Simulation summary

crystal	space group	theory	remark	formation energy per atom [eV atom⁻¹]
Ge3Si	R3m	DFT-LDA	-	0.01
monoclinic Zr<sub>2</sub>VCN	C2	DFT (PBEsol)	-	-0.98
orthorhombic Ag<sub>2</sub>CdSiS<sub>4</sub>	Pmn2<sub>1</sub>	AM05	doubtful: it includes the strain energy of another functional's geometry	-0.41
cubic Co-Fe-Ru compound Co<sub>4</sub>FeRu<sub>3</sub>	Im-3m	DFT (PBEsol)	-	0.31
trigonal CoCuW<sub>2</sub>P<sub>4</sub> (cobalt copper tungsten phosphide)	P-3m1	DFT (PBEsol)	-	-0.44
rhombohedral ordered Mg<sub>0.4</sub>Cd<sub>0.6</sub>S<sub>0.4</sub>Se<sub>0.6</sub>	R3m	r2SCAN meta-GGA	-	-1.08
monoclinic Cu<sub>2</sub>HgIn<sub>2</sub>SeS<sub>4</sub>	Cm	DFT (PBEsol)	-	-0.43
CsNa2Sb	Fm-3m	r2SCAN meta-GGA	-	-0.51
tetragonal LaAuSi (lanthanum gold silicide)	I-4m2	r2SCAN meta-GGA	-	-0.90
monoclinic Lu<sub>2</sub>BiSbO<sub>8</sub>	C2	SevenNet-l3i5 (machine-learned potential)	-	-2.20
tetragonal ordered PdAl<sub>0.5</sub>Ga<sub>0.5</sub>	P4/mmm	PET-OMat-S (machine-learned potential)	-	-0.70
tetragonal PbTe<sub>3</sub> (lead telluride)	P4/mmm	PET-OMAD-S (machine-learned potential)	-	-0.17
orthorhombic Hf-Ir-Zn-Ga compound Hf<sub>3</sub>Ir<sub>6</sub>Zn<sub>2</sub>Ga	Immm	r2SCAN+rVV10	doubtful: it includes the strain energy of another functional's geometry	-0.86
triclinic ordered Mg<sub>0.2</sub>Zn<sub>0.4</sub>Cd<sub>0.4</sub>Te	P1	DFT (PBEsol)	-	-0.47
rhombohedral LaYS<sub>2</sub> (lanthanum yttrium sulfide)	R3m	DFT (PBEsol)	-	-2.14
Zr2Cu3Si	R-3m	N12	doubtful	-0.37